| Compound | Space group | System | Method | Lattice constant a [Å] | Lattice constant b [Å] | Lattice constant c [Å] | Mean distance from the doped site to its 6 nearest neighbours [Å] | Change in volume per atom [%] |
|---|---|---|---|---|---|---|---|---|
| Ge8SSe2Te5 | Pm, monoclinic | substitutional Sn on the Ge site (site 8 of 8), site fraction 1/16 | r²SCAN | 9.997 | 4.083 | 11.32 | 3.090 | 1.735 |